DFT results

Task: estimate the rev-vdW-DF2 result for N adsorbed on Pt(111) (10.6 N/nm² adlayer (5 per cell), weakest-bound atom in its most stable position, in the presence of the other adatoms) (remark: metastable, as a structure with two adatoms bonded lies lower).
Answer: N z-coordinate relative to the top atoms of the clean slab (positive towards vacuum) 1.28 angstrom, d_min(N–Pt) 1.95 angstrom, nearest-neighbor N–N distance between this atom and the rest of the layer 2.56 angstrom and Bader charge on N -0.49 e

Task: estimate the RPBE//rev-vdW-DF2 result for the decomposition of surface-bound SiH2I2 to surface-bound SiH2I and I on Si-terminated Mo3Si(110) bearing an I precoverage of 5.9 per nm² (slab cell with a surface area of 1.35 nm²) (remark: only an estimate, as no saddle converged).
Answer: reverse Ea relative to isolated adsorbed products 0.29 eV

Q: What does PBEsol on HSE06 geometries give for the Al_{Si}–Al_{Si} complex in 4H-silicon carbide in No. 186 (4H polytype, charge -1, spin 1/2, on the hexagonal site of Si and the hexagonal site of Si, about Cs symmetry, nucleus: Si with 4 C at 1.83 to 1.90 Å, 1.83 Å from the atom with the most spin, mean of 2 alike)?
A: The site spin magnetisation (Voronoi-cell integration) is 0.004 electrons.

Q: What does HISS give for substitutional N on the O site near the interface of SiO2 on the polar faces of GaN (5.8 Å into the amorphous SiO2 from interface 1, the Ga face, (0001), of GaN against SiO2, at a site bonded to 2 Si, Fermi level at the VBM of GaN, against N2 molecules and O2 molecules) (remark: one site in one model; not checked against measurements)?
A: The E_form(q = +1) is 4.50 eV, the E_form(q = 0) is 5.32 eV and the E_form(q = -1) is 8.50 eV.

Q: What does LAK on r2SCAN geometries give for an In atom (bonded to 5 O at 2.10 to 2.19 Å) in amorphous In-Ga-O with In:Ga = 3:1 (pristine, quenched model 6) (remark: such values missed their lab check, which had only other elements; a learned potential made the glass)?
A: The ¹¹⁵In quadrupole coupling C_Q (eQV_zz/h) is 268 MHz.

Q: What does RPBE-D3(0) on r2SCAN+rVV10 geometries give for a single O2 molecule on free-standing 1H-MoS2 monolayer with a nearest top-bottom pair of S vacancies (remark: r2SCAN+rVV10 missed its lab check on the few such cases measured; the molecule can also react with the sheet)?
A: The Ead at the equilibrium physisorption distance (negative means bound) is -0.136 eV.

Task: estimate the HISS result for H_i point defect near the interface of a-Y2O3 on a-SiO2 (d = 3.8 Å from interface 1 into a-Y2O3, bonding: 1 O (q = +2), 3 Y (q = -1)) (remark: one site in one model; shallow levels aren't counted; includes a wider rearrangement of the stack; a charge may be bound only by the small cell; its depth differs with its charge).
Answer: stable defect charge at EF − EV = 0, with EV that of a-Y2O3 2 e and stable charge state with the Fermi level at the conduction band minimum of a-Y2O3 -1 e

Q: What does r²SCAN give for cation-codoped polar orthorhombic ZrO2 containing La (6.25% of cation sites) and Ta (6.25% of cation sites) (-2% biaxially strained (001) film, disorder represented by a single Zr28La2Ta2O64 SQS, concerted polarization flip along the tetragonal pathway) (remark: the same calculation in r2SCAN+rVV10 missed its lab check; real films switch at far lower fields)?
A: The Ec,int from the path's maximum slope, forward direction is 7.7 MV/cm and the Ec (intrinsic, max. path slope, backward) is 8.5 MV/cm.